Calculated properties

| crystal | case | method | remark | core-level Cu 2p binding-energy shift (relative to Cu on Hf's site at charge -3) [eV] |
|---|---|---|---|---|
| monoclinic HfO2 | zirconium-for-hafnium substitution paired with copper in an interstitial position (Zr(Hf)–Cu(i)), charge +1, atom: Cu with 4 O at 1.91 to 2.44 Å, 2 Hf at 2.57 to 2.68 Å and 1 Zr at 2.70 Å, part of the defect | HSE06 ΔSCF on r²SCAN geometries | such values missed their lab check, which had only other elements | 3.32 |